{"formula": "Ga5 Ir6 Zn1", "sg": "Immm", "xc": "DFT-r2SCAN", "formation energy from the elements [eV atom⁻¹]": -0.45}
{"formula": "MgZr6In", "sg": "P4/mmm", "xc": "DFT-r2SCAN", "incompressibility [GPa]": 90}